{"formula": "amorphous In-Ga-Zn oxide (In:Ga:Zn = 1:4:1)", "case": "Ga atom (bonded to 5 O; 3.28 Å from the defect) at an O vacancy holding one H (charge -1; as H on metal; the missing O was bonded to 1 In and 3 Ga; nearest metals Ga at 1.8 Å, Ga at 2.0 Å, In at 2.5 Å, Ga at 2.5 Å and Ga at 3.1 Å)", "xc": "LAK on r2SCAN geometries", "remark": "such values missed their lab check; a learned potential made the glass; metals trap two of the electrons, and in HSE06 such forms are almost never as stable as charge +1", "nuclear quadrupole coupling constant C_Q of ⁷¹Ga [MHz]": 12.5}
{"formula": "[SiO(C7H4O3)(OH)2]²⁻ dianion in the aqueous phase", "case": "tetrahedral, singlet, ligand bound by 1 phenolic O; ligand, in any protonation state: salicylate", "xc": "B3LYP-D4/C-PCM with 12 explicit outer waters", "average bond distance between Si and the ligand's phenolic O [Å]": 1.677, "⟨r(Si–O_oxo)⟩ [Å]": 1.579, "mean bond length ⟨Si–OH⟩ [Å]": 1.651, "number of solute–outer water hydrogen bonds with the solute as donor": 0.00, "number of H-bonds accepted from outer-shell waters": 7}